gaseous ZrF4(NCMe)⁻, doublet, rearranged, anion of: (acetonitrile)tetrafluorozirconium by ωB97X-D3(BJ) => Zr partial atomic charge (Hirshfeld) 0.70 e, least positive Hirshfeld partial charge among the fluorine atoms -0.34 e, max. Hirshfeld charge on one F atom -0.32 e, Hirshfeld spin population on the Zr atom 0.19, minimum F atomic spin population (Hirshfeld) 0.01, highest Hirshfeld-partitioned spin population at a single F center 0.02